When an In atom (bonded to 5 O; 3.86 Å from the defect) at an O vacancy holding two H (charge 0; as two H on metals; the missing O was bonded to 3 Ga; nearest metals Ga at 1.6 Å, Ga at 2.1 Å, Ga at 2.8 Å, Ga at 2.9 Å and Zn at 3.3 Å) in amorphous InGaZnO4 cooled from the melt at 3 K/ps is calculated with HSE06 on r2SCAN geometries (remark: such values missed their lab check, which had only other elements; a learned potential made the glass; includes a lasting rearrangement of the glass), the ¹¹⁵In quadrupolar coupling constant C_Q is -300 MHz.